First-principles data

Crystal & Space group & System & Functional & Remark & Result & experiment \\
\hline
Ni2In-type SnMg2 & - & - & r²SCAN & - & density 3.929 g/cm³; mean distance to the nearest neighbour 3.123 Å; lattice constant a 3.316 Å; lattice constant c 14.85 Å; mean distance from the Sn site to its 12 nearest neighbours 3.220 Å & SnMg2 (antifluorite, Fm-3m): density 3.6 g/cm³ \\
BiIn2Ni4Ti4Sb & I-4 & - & vdW-DF3-opt2 & - & volume 17.4 Å³/atom & - \\
hexagonal Gd2O3 & - & - & HISS & - & calculated band gap 6.07 eV & Gd2O3 (bixbyite, Ia-3): band gap 5.3 eV \\
CdMgO2 & R-3m & - & DD-PBE0 & - & calculated smallest direct gap 3.726 eV & - \\
V3Ti2C4 & C2/m & at 4 GPa & r²SCAN & - & volume 10.1 Å³/atom & - \\
GdSc4 & I4/mmm & - & MACE-MPA-0 (machine-learned potential) & not the ground state & lowest optical phonon at the zone centre (negative if imaginary) 74.01 cm⁻¹ & - \\
PoSe2 & C2/m & - & r²SCAN+D3(BJ) & - & mean distance from the Po site to its 2 nearest neighbours 2.907 Å & - \\
Li7TaO6 & R3 & -2.25% biaxial strain in the (11-20) plane, other dimensions held & HSE06 & - & calculated band gap 6.14 eV & - \\
Sn2CN4 & Aea2 & - & HSE06 & - & calculated band gap 2.94 eV & - \\
Al2Mg2S3Te2 & P-3m1 & - & MACE-MPA-0+D3(BJ) (machine-learned potential) & - & shear modulus (Hill average) 19.03 GPa; Young's modulus (Hill average) 49.27 GPa; elastic constant C11 87.58 GPa; elastic constant C12 34.39 GPa; elastic constant C13 15.11 GPa; elastic constant C33 64.27 GPa & - \\
Sc4Ba3O9 & R-3m & - & r²SCAN & - & formation energy -3.53 eV/atom & - \\
scheelite WSrO4 & - & - & SCAN+rVV10 & - & formation energy -2.92 eV/atom & formation enthalpy -393 kcal/mol (298 K) \\
ZnPd2Au & I4/mmm & - & rev-vdW-DF2 & - & density of states within about 0.2 eV of the Fermi level 0.289 states/eV per atom; mean Fermi velocity 8.162 10⁵ m/s & - \\
ZrHfY2N2O4 & C2 & - & PBEsol & - & lowest optical phonon at the zone centre (negative if imaginary) 69.84 cm⁻¹; mean electronic relative permittivity 6.100; long-wavelength refractive index (mean over directions) 2.470 & - \\
VSnAsO6 & P312 & - & PET-OMat-S (machine-learned potential) & not the ground state & volume 10.9 Å³/atom & - \\
In4P3As & P3m1 & - & SevenNet-l3i5+D3(BJ) (machine-learned potential) & - & lowest optical phonon at the zone centre (negative if imaginary) 45.02 cm⁻¹ & - \\